Computed values

According to vdW-DF2, N adatom on a bare TiC(100) slab (adsorbate density 0.82 nm^-2) (remark: a bond of the surface opens) has a min. d(N–C), adsorbate N to surface C of 1.20 Å.